Calculated properties

According to PBEsol ΔSCF on r²SCAN+rVV10 geometries, an F atom (in F2S; bonded to S; one of 2 alike) of reacted SF4 (split into F2OS (with O from the slab, on Ir) and 2 × F (on Ir)) on Ir(111), with a quarter layer of O in fcc hollows (2×2) (coverage 0.98 per nm²) (remark: its lab check passed, but had no case like this; other products may be lower) has a F 1s core-level binding energy relative to EF (calibrated against one experimental peak) of 685.84 eV.

According to harmonic transition-state theory on RPBE//rev-vdW-DF2, the reaction MoCp2Cl2* + H* → MoCp2Cl* + HCl* on Mo(110) (remark: the barrier may be far too high, as the path may not begin at the reactant's lowest pose; probably too high; only an estimate, as no saddle converged) has a log10 of the forward rate constant in s⁻¹ at 200 °C, per site at unit coverages of -13.4, a log10 of the forward rate constant in s⁻¹ at 300 °C, per site at unit coverages of -8.4, a log10 of the forward rate constant in s⁻¹ at 400 °C, per site at unit coverages of -4.9 and a log10 of the backward rate constant in site⁻¹ s⁻¹ at 300 °C and unit coverages of -12.1.

According to r²SCAN, a Ga atom (bonded to 4 O; 2.78 Å from the defect) at an O vacancy (charge +2; the missing O was bonded to 3 In and 1 Ga; nearest metals In at 2.0 Å, In at 2.2 Å, Ga at 2.8 Å, In at 2.8 Å and In at 3.5 Å) in non-crystalline InGaZnO₄ formed by cooling at 270 kelvin per picosecond (remark: such values missed their lab check; a learned potential made the glass; the structure isn't a minimum in HSE06; includes a lasting rearrangement of the glass) has a C_Q (e²qQ/h) of ⁷¹Ga of 21.3 MHz and an electric-field-gradient (EFG) asymmetry η of 0.81.

According to r²SCAN ΔSCF, an O atom (of a hydroxyl; neighbours Zn at 2.03 Å (which has 5 O), Zn at 2.07 Å (4 O), In at 2.48 Å (6 O); H at 0.970 Å; 0.97 Å from the defect) at interstitial H (charge -1; as a hydroxyl; nearest metals Zn at 2.4 Å, Zn at 2.5 Å, Zn at 2.6 Å, In at 2.8 Å and Zn at 3.1 Å) in amorphous In-Ga-Zn oxide (In:Ga:Zn = 1:1:2) (remark: a learned potential made the glass; it may ionize in a larger cell; metals trap two of the electrons, and in HSE06 such forms are almost never as stable as charge +1; without the cell's charged background, about 0.2 eV higher per unit of positive charge) has an O 1s BE shift vs. mean O BE of the defect-free film of 1.11 eV.